{"compound": "a-InGaZnO4 cooled at a rate of 270 × 10¹² K/s", "system": "O atom (bonded to 2 In and 2 Zn; 2.81 Å from the defect) at interstitial H (charge -1; as a hydroxyl; nearest metals Zn at 2.2 Å, Zn at 2.3 Å, In at 2.5 Å, In at 2.6 Å and In at 2.7 Å)", "method": "LAK on r2SCAN geometries", "remark": "such values missed their lab check; a learned potential made the glass; metals trap two of the electrons, and in HSE06 such forms are almost never as stable as charge +1; includes a lasting rearrangement of the glass", "¹⁷O quadrupolar coupling constant C_Q [MHz]": -1.64}